Computed values

PBEsol ΔSCF on r2SCAN+rVV10 geometries run on (10-10)-oriented AlN whose outermost Al atoms each carry one OH and whose outermost N atoms each carry one H, Hf atom (in Cl3Hf; bonded to 3 Cl, and to 2 O of the surface) of the adsorbed product of the step O-H* + HfCl4 → O-HfCl3* + HCl, surface coverage 1.08 nm⁻² (remark: its lab check passed, but had no case like this; the surface is metastable, as it has a lower form; its calibration, in a metal, may not carry over; the product may have lower forms; less sure for a transition metal in a compound) finished: Hf 4f7/2 BE (vs. E_vac of the adsorbate-free surface, one-point calibration to experiment) = 21.28 eV
r2SCAN + transition-state theory run on oxygen vacancy in amorphous In–Ga–Zn–O (In:Ga:Zn = 1:3:2), independent structural model 3 with 168 atoms (remark: a learned potential made the glass; not checked against measurements) finished: diffusion activation energy of the defect (charge state +2, 100–400 °C) = 1.33 eV, lg(D0 / cm² s⁻¹), charge state +2, Arrhenius fit over 100–400 °C = -2.1
r2SCAN+rVV10 run on HfF4 in the amorphous phase, reaction Hf(acac)3* + F* + Hacac(g) → Hf(acac)4* + HF(g) at a top Hf atom (originally bonded to 6 F), 1.39 nm² supercell (remark: not checked against measurements; a state may be metastable; crowded by its periodic images; includes a rearrangement of the surface; one site of one small amorphous model) finished: ligand-uptake reaction energy = 0.77 eV
DFT (PBEsol) run on Rh2As (Fm-3m) (remark: not checked against measurements) finished: Sharvin conductance per unit area through the (001) plane = 0.753 ×10¹⁵ S/m², Sharvin conductance per unit area through the (110) plane = 0.719 ×10¹⁵ S/m², Sharvin conductance per unit area through the (111) plane = 0.731 ×10¹⁵ S/m², ⟨G/A⟩ in the ballistic limit, averaged over all plane normals = 0.732 ×10¹⁵ S/m²